DFT results

Compound, Space group, System, Method, Remark, Result
wurtzite gallium nitride, -, "Mn dopant on a Ga site, total magnetic moment 3 μB for q = +1 and 4 μB for q = 0", r²SCAN + one-dimensional multiphonon theory with HSE06 coupling, "from an extrapolated curve; such values missed their lab check badly, and real capture can be far faster", "direct multiphonon-emission cross section for valence-band hole capture at 300 K, q = 0 1.4e-14 cm²"
IGZO, P2/m, "N dopant on an O site, ordered-cation cell, O site, neighbours 2 Ga + 2 Zn, d_avg = 1.99 Å, M = 2 μB (q = +1), M = 1 μB (q = 0), metastable at q = 0", DD-r²SCAN + one-dimensional multiphonon theory with HSE06 coupling, "one charge is never the lowest (negative U); other routes probably dominate; depends on where the coupling is taken; such values missed their lab check badly, and real capture can be far faster", σn(T = 300 K) for direct multiphonon capture of an electron at a defect of charge +1 3.7e-24 cm²
diamond cubic silicon, -, "Te on a lattice site neighboring Au on a lattice site, total magnetic moment 2 μB for q = +1 and 1 μB for q = 0", DD-r²SCAN + one-dimensional multiphonon theory with HSE06 coupling, "the spin is unsure; from an extrapolated curve; such values missed their lab check badly, and real capture can be far faster", "direct multiphonon-emission cross section for valence-band hole capture at 300 K, q = 0 8.5e-17 cm²"
monoclinic hafnium oxide, -, "interstitial N, total magnetic moment 0 μB for q = -1 and 1 μB for q = -2", r²SCAN + one-dimensional multiphonon theory with HSE06 coupling, "one charge is never the lowest (negative U); one vibration describes it poorly; the host also self-traps holes; other routes probably dominate; such values missed their lab check badly, and real capture can be far faster", "direct multiphonon-emission cross section for valence-band hole capture at 300 K, q = -2 1.7e-20 cm²"